Computed values

hybrid DFT (HSE06) gives interstitial Pd in GaAl3P4 (P-43m) (an ordered alloy) (remark: a lower state may be missing; a further charge may be stable; a charge may not be stable; this method missed its lab check) a highest stable charge of 1 e and a lowest stable charge of 0.00 e.

DFT (r2SCAN) gives Cl at an interstitial site (Cl_i) in iridium monosilicide (Pnma, orthorhombic) (Cl2 partial pressure of 1 bar, provided no compound precipitates) (remark: not checked against measurements; the small cell strains the interstitial, raising its energy) a log10 of the solubility in Cl atoms per host atom (100 °C) of -70.1, a log10 of the solubility in Cl atoms per host atom (400 °C) of -41.1 and a log10 of the solubility in Cl atoms per host atom (800 °C) of -27.5.

binary-encounter-Bethe (BEB) theory on G0W0 levels//ωB97X-D3(BJ) predicts that gaseous [CuCl]2 (name: copper monochloride dimer) (remark: not checked against measurements) has an electron-impact ionization rate coefficient (Maxwellian electrons, kT = 2 eV) of 3.5e-16 m³/s, an electron-impact ionization rate coefficient (Maxwellian electrons, kT = 3 eV) of 2.7e-15 m³/s, an electron-impact ionization rate coefficient (Maxwellian electrons, kT = 5 eV) of 1.7e-14 m³/s and an electron-impact ionization rate coefficient (Maxwellian electrons, kT = 10 eV) of 8.5e-14 m³/s.

rev-vdW-DF2 predicts that an adlayer of SiF on Rh(100) (1.16 nm² cell) has a mean formation energy per adsorbate (13.8 per nm², against HF(g), SiH4(g) and H2(g)) of -3.01 eV.

DD-PBE0 on HSE06 geometries predicts that Se on P's site next to a vacancy of In in zinc-blende InP (F-43m) (charge -1, spin 1/2, about Cs symmetry, nucleus: In with 4 P at 2.55 to 2.57 Å, 2.55 Å from the atom with the most spin) has a net spin on the atom (in its Voronoi cell) of 0.003 electrons.

CCSD(T)//ωB97X-D3(BJ) gives the gas-phase dissociative electron attachment e⁻ + SiCpCl3 → SiCpCl2 + Cl⁻ (remark: not checked against measurements) a thermochemical threshold energy at 0 K of 1.25 eV.

HISS gives a W–vacancy defect pair (W_Hf–Va_O) in baddeleyite-type hafnia (on O bonded to 4 Hf at 2.20 Å on average, magnetization 2 μB per cell at charge +2 and 1 μB per cell at charge +1, not the lowest-energy form at charge +2) (remark: the host also self-traps holes; such barriers missed their lab check, and real ones can be far lower) a classical capture barrier from the configuration-coordinate curves (hole capture at charge +1) of 1.80 eV and a Marcus capture barrier (hole capture at charge +1) of 1.43 eV.

transition-state theory on PBEsol with r2SCAN+rVV10's prefactor predicts that a single Au adatom at an A step (with a square microfacet) of Ag(111) (remark: the same calculation in r2SCAN+rVV10 missed its lab check on barriers) has a rate per path of descending the step by a hop (25 °C) of 39000 s⁻¹, a rate per path of descending the step by a hop (100 °C) of 1.2e+06 s⁻¹, a rate per path of descending the step by a hop (250 °C) of 6.5e+07 s⁻¹ and a rate per path of descending the step by a hop (400 °C) of 5.8e+08 s⁻¹.

binary-encounter-Bethe (BEB) theory on G0W0 levels//ωB97X-D3(BJ) predicts that gaseous AlMe2(CF3) (name: dimethyl(trifluoromethyl)aluminium) (remark: not checked against measurements) has a total electron-impact ionization cross section at 100 eV of 13.9 Å², a total electron-impact ionization cross section at 200 eV of 11.6 Å², a total electron-impact ionization cross section at 500 eV of 7.17 Å² and a total electron-impact ionization cross section at 1000 eV of 4.44 Å².

r2SCAN ΔSCF on r2SCAN+rVV10 geometries predicts that a surface Cu atom (bonded to 9 Cu, and to Br of the adsorbate; level with the adsorbate-free surface's top heavy atom; one of 9 alike) beside reacted SbBr3 (split into Sb (on Cu) and 3 × Br (on Cu)) on bare Cu(111) (coverage 1.14 per nm²) (remark: its lab check passed, but had no case like this; other products may be lower) has a core-level Cu 2p3/2 binding energy (from the Fermi level, calibrated to one measured line) of 932.63 eV, a core-level Cu 2p3/2 binding-energy shift (relative to the substrate's own line) of -0.17 eV, an initial-state part of the Cu 2p3/2 shift (relative to the substrate's own line) of -0.33 eV and a final-state (screening) part of the Cu 2p3/2 shift (relative to the substrate's own line) of 0.16 eV.

TASK predicts that interstitial H near the interface of Si3N4 on GaN(1-100) (4.6 Å into the amorphous Si3N4 from interface 2, bonded to 1 N at charge +1, bonded to 1 Si at charge -1) (remark: one site in one model; the same calculation in HSE06 missed its lab check) has an effective correlation energy U (charge 0) of -4.62 eV.

DFT (r2SCAN) gives a Ga atom (bonded to 4 O; 2.66 Å from the defect) at an O vacancy holding two H (charge 0; as two H on metals; the missing O was bonded to 3 Ga; nearest metals Ga at 1.9 Å, Ga at 1.9 Å, Ga at 2.1 Å, Ga at 3.1 Å and Ga at 3.6 Å) in non-crystalline In-Ga oxide of metal composition In:Ga = 1:5 (remark: such values missed their lab check; a learned potential made the glass) a quadrupole coupling C_Q of ⁷¹Ga of -15.5 MHz and a field-gradient asymmetry η of 0.51.

rev-vdW-DF2 gives the reaction NiCp(NO)* → Ni(Cp)* + NO* on Ni-terminated δ-Ni2Si(100) (axes b < a < c) precovered with 5.7 CH3 per nm² (slab area 1.05 × 10⁻¹⁴ cm² per cell) (remark: this method missed its lab check on clean surfaces' barriers; the layer rearranges into a higher form than its reference, and a lower one may exist; DFT didn't follow the whole path) an activation barrier from the adsorbed reactant of 0.82 eV and an energy of the transition state relative to the gas-phase reactant of -0.65 eV.

DD-PBE0 on HSE06 geometries gives a W–F defect pair (W_In–F_i) in IGZO (P2/m, monoclinic) (Ga and Zn ordered in rows, charge +1, spin 1/2, on the In site with 6 O at a mean 2.19 Å, about Cs symmetry, nucleus: W with 6 O at 1.74 to 2.08 Å, part of the defect and with the most spin) (remark: transition-metal guests' couplings missed their lab check; sensitive to the k-mesh; the orbital term is left out, and may be large; the isotropic part lacks core polarization) an axial ¹⁸³W hyperfine coupling b (A∥ = a + 2b) of -34.3 MHz.

LAK ΔSCF on r2SCAN geometries predicts that an In atom (with a share of the trapped electrons; neighbours O at 2.17, 2.17, 2.21 and 2.22 Å; nearest metal In at 2.96 Å; 1.8 Å from the defect) at an O vacancy holding one H (charge -1; as H on metal; the missing O was bonded to 3 In; nearest metals In at 1.8 Å, In at 2.2 Å, In at 2.2 Å, In at 2.9 Å and In at 3.6 Å) in amorphous mixed oxide of indium, gallium and zinc in the atomic proportions 10:1:1 (remark: not checked against measurements; a learned potential made the glass; it may ionize in a larger cell; metals trap two of the electrons, and in HSE06 such forms are almost never as stable as charge +1; without the cell's charged background, about 0.2 eV higher per unit of positive charge) has a core-level In 3d binding-energy shift (relative to its element's mean in the defect-free film) of -0.83 eV.

optB86b-vdW on r2SCAN geometries gives Mn migration by the vacancy mechanism in Ti2AlN (P63/mmc) (on Al's site, paired with a vacancy of Al) a magnetic moment of Mn (in the lowest state) of 3.04 μB.

r2SCAN molecular dynamics gives a primary knock-on sulfur atom in molybdenum disulphide (2H polytype, bonded to 3 Mo, 150-atom supercell at 0 K, r2SCAN+rVV10 lattice, recoil along [0.8 -1 0.2 -0.14], 60° off a bond direction, passing 1.4 Å from the S atom 2.8 Å ahead) a farthest excursion of the struck atom (after a recoil of 6.91 eV) of 1.64 Å, a farthest excursion of the struck atom (after a recoil of 8.29 eV) of 2.90 Å, a farthest excursion of the struck atom (after a recoil of 9.95 eV) of 3.37 Å, a farthest excursion of the struck atom (after a recoil of 11.9 eV) of 3.83 Å, a farthest excursion of the struck atom (after a recoil of 13.1 eV) of 5.89 Å and a farthest excursion of the struck atom (after a recoil of 14.3 eV) of 5.80 Å.

PBE0-D3(BJ) on r2SCAN+rVV10 geometries predicts that the reaction Si-Si + H2S → Si-SH + H-Si of one molecule with one Si-Si bond in hydrogenated amorphous silicon carbide (SiC:H) with 42% H (modelled as Si40C44H60) (lowest found in a search over such bonds) (remark: the same calculation in r2SCAN+rVV10 missed its lab check on reaction energies; the glass is a bond-switching model) has a reaction energy (from the free gas and the empty glass, negative if favourable) of -0.13 eV.

HSE06 on r2SCAN geometries gives an extra W atom in amorphous Si2N2O (charge +2, Fermi level at mid-gap, mean over cells' lowest sites) (remark: not checked against measurements; a learned potential made the glass; the guest binds to a flaw of the glass in some cells) a solution energy (against a free W atom) of -2.76 eV.

DFT (r2SCAN) predicts that an O atom (bonded to 2 Hf at 2.12 to 2.20 Å and 2 Zr at 2.18 to 2.31 Å; 3.3 Å from the defect's centre; 3.6 Å into the orthorhombic Hf0.5Zr0.5O2 from the electrode's outer plane that the polarization points towards) at interstitial F (1.1 Å outside the electrode's outer plane that the polarization points towards) in a stack of orthorhombic Hf0.5Zr0.5O2 between TiN(111) electrodes (remark: one small model of the interface; the stack's own moments are left out) has a Bader charge of O (ground state) of -1.36 e.

ωB97M-V/SMD//B3LYP-D4 predicts that the reaction in which H2O2 keeps its own O–O bond while splitting the Zr–O bond of Zr(OH)3–OSi(OH)3 (a cluster model of zirconium silicate) in water (3 additional explicit H₂O, etchant at 1 mol L⁻¹, path starting with binding of the new group at the metal center) (remark: this method missed its lab check; the metal has fewer neighbors than in many solids, so may react far more easily than its film; the metal may hold too few waters; ωB97M-V's barriers on metals are below measured ones; forms with a further bridge, which can be much lower, were left out) has a Gibbs energy barrier at 25 °C (largest rise from the reactants or any minimum reached first) of 56.9 kJ/mol and a log10 of the Eyring rate per bond in s⁻¹ (25 °C, 1 mol/L of etchant) of 2.8.

PBE0-D3(BJ)/SMD//B3LYP-D4 gives the aqueous cleavage of the Si-N bond of Si(NH2)2(OH)-NH2 (a cluster model of silicon nitride) by H2PO4⁻ (3 further explicit waters, etchant at 1 mol/L, associative path) (remark: this method missed its lab check; ωB97M-V's Si-N barriers are far below those from measured etch rates) a Gibbs energy barrier at 25 °C (largest rise from the reactants or any minimum reached first) of 25.4 kJ/mol and a log10 of the Eyring rate per bond in s⁻¹ (25 °C, 1 mol/L of etchant) of 8.4.

r2SCAN molecular dynamics predicts that the recoil ejection of H from the surface of (2×1)-reconstructed Si0.5Ge0.5(100) surface with one H bonded to each dimer atom and 4.9 HCl per nm² added afterward (T = 0 K, cell area A = 1.22 nm², E_recoil = 3.443 eV, outward and ⊥ surface, H bound to 1 surface Ge, height −1.98 Å relative to the topmost atom, single trajectory) has a greatest force pulling the H back of 2.87 eV/Å, a rise of the H at the greatest force of 0.53 Å, an angle of its flight from the normal (as the H comes clear) of 18 degrees, a kinetic energy of its lateral motion (as the H comes clear) of 0.02 eV, a kinetic energy of the slab (as the H comes clear) of 0.03 eV and a largest displacement in the slab (as the H comes clear) of 0.24 Å.

DFT (r2SCAN) gives a Si–O defect pair (Si_Ga–O_i) in monoclinic gallium(III) oxide (charge +1, at a 4-fold site of Ga and a 3-fold site of O, Cs symmetry, local vibrational mode: the 2nd highest of 5) (remark: its lab check passed, but had no case like this) an isotope shift of the harmonic wavenumber (³⁰Si in place of ²⁸Si at the defect's Si) of -12.1 cm-1, an isotope shift of the harmonic wavenumber (¹⁸O in place of ¹⁶O at the defect's O) of -2.6 cm-1 and an isotope shift of the harmonic wavenumber (¹⁸O in place of ¹⁶O at an O 1.64 Å from the defect's Si) of -8.8 cm-1.

r2SCAN with HSE06 band edges predicts that Mn at an interstitial site (Mn_i) in tausonite (STO) (remark: a lower state may be missing; a charge may not be stable; the carriers may be the host's own; a further charge may be stable) has a highest stable charge of 7 e.

DFT (r2SCAN) predicts that RuSi (Pm-3m) (in uniaxial strain normal to (110), lateral lattice held) has a distance between the Ru-Si neighbours that the load stretches most (at 0% tensile strain) of 2.523 Å, a distance between the Ru-Si neighbours that the load stretches most (at 1.2% tensile strain) of 2.543 Å, a distance between the Ru-Si neighbours that the load stretches most (at 3% tensile strain) of 2.574 Å and a distance between the Ru-Si neighbours that the load stretches most (at 6% tensile strain) of 2.625 Å.

DFT (r2SCAN) gives a vacancy–H defect pair (Va_O–H_i) in A-lanthana (charge +1, at a 6-fold site of O, D3d symmetry, local vibrational mode: the 2nd highest of 2, 2-fold degenerate) (remark: the H fills the vacancy) a harmonic wavenumber of 720 cm-1 and a harmonic wavenumber (70-site cell, one k-point) of 723 cm-1.

transition-state theory with Eckart tunneling on r2SCAN-D4//ωB97X-D3(BJ) predicts that the gas-phase abstraction Ti(N(CH3)2)2Cl2 + H → Ti(CH3NCH2)(N(CH3)2)Cl2 + H2 (remark: not checked against measurements) has a log10 of the rate constant in cm³ molecule⁻¹ s⁻¹ (100 °C, high-pressure limit) of -9.3, a log10 of the rate constant in cm³ molecule⁻¹ s⁻¹ (200 °C, high-pressure limit) of -9.6, a log10 of the rate constant in cm³ molecule⁻¹ s⁻¹ (300 °C, high-pressure limit) of -9.8 and a log10 of the rate constant in cm³ molecule⁻¹ s⁻¹ (400 °C, high-pressure limit) of -9.9.

r2SCAN+rVV10 predicts that tetragonal (P42/nmc) HfO2 with Al on 6.25% of the cation sites and W on 3.12% of the cation sites (stress-free, one quasi-random Hf29Al2WO64 cell) (remark: the tetragonal cell is distorted, and is tetragonal only on average) has a density of 10.103 g/cm³ and an effective polar phonon frequency of 259 cm-1.

RPBE on r2SCAN+rVV10 geometries predicts that a shorted capacitor of wurtzite Al0.67Sc0.33N (0001) between Mo(110) electrodes (8 cation planes thick, ordered alloy with zigzag chains of the rarer cation, bcc Mo strained to fit the film, abrupt single-domain model, with Nb in place of the metal of the electrode's first plane at its top interface, polarized toward the top interface) (remark: the same calculation in HSE06 missed its lab check) has an electron barrier (interface that the polarization points away from) of 0.91 eV, an electron barrier (interface that the polarization points toward) of 1.21 eV, a hole barrier (interface that the polarization points away from) of 2.08 eV and a hole barrier (interface that the polarization points toward) of 1.78 eV.

DFT (r2SCAN) gives a Ga atom (bonded to 4 O; 2.79 Å from the defect) at an O vacancy holding two H (charge +2; as one H on metal and a hydroxyl; the missing O was bonded to 3 In and 1 Zn; nearest metals In at 2.1 Å, In at 2.3 Å, Zn at 2.3 Å, In at 2.6 Å and Ga at 3.3 Å) in amorphous mixed oxide of indium, gallium and zinc in the atomic proportions 4:1:1 (remark: such values missed their lab check; a learned potential made the glass) a quadrupole coupling C_Q of ⁷¹Ga of -20.0 MHz and a field-gradient asymmetry η of 0.87.

hybrid DFT (HSE06) predicts that interstitial Mo in tetragonal PbTiO3 (P4mm) has a distance from the Mo atom to its nearest neighbour, O (charge +1) of 2.06 Å and a distance from the Mo atom to its nearest neighbour, O (charge 0) of 2.06 Å.